Computed values

NaTlBe₂F₆ (#15) / r2SCAN / V/N 13 A^3/atom
La₁₁Au₄In₉ (#65) / r2SCAN / V/N 29 A^3/atom
RhSbS3 (P21/m) / r2SCAN+rVV10 / V/N 21 A^3/atom
NbCrMn₄ (#216) / r2SCAN / V/N 14 A^3/atom
Hf₅Ge₄ (#193) / r2SCAN / V/N 18 A^3/atom
ZrTa₂W (#123) / r2SCAN / V/N 19 A^3/atom
MgPdGa (#187) / r2SCAN / V/N 16 A^3/atom
Ni₅Pd₂Pt₅ (#12) / r2SCAN / V/N 13 A^3/atom
ScMoO₄Cl (#12) / r2SCAN / V/N 19 A^3/atom
Rb₈Sb₂S (#71) / r2SCAN+rVV10 / V/N 42 A^3/atom
Sc5Rh6Au (Immm) / r2SCAN / V/N 16 A^3/atom
K3FeV2O8 (P-3m1) / r2SCAN+U / V/N 15 A^3/atom
TlCu(BF₄)₂ (#148) / r2SCAN / V/N 14 A^3/atom
GdAuZn₂ (#63) / r2SCAN / V/N 19 A^3/atom
Ba₃Fe₂RhO₉ (#186) / r2SCAN+U / V/N 13 A^3/atom
Hf2Fe3Si4 (Cmce) / r2SCAN / V/N 13 A^3/atom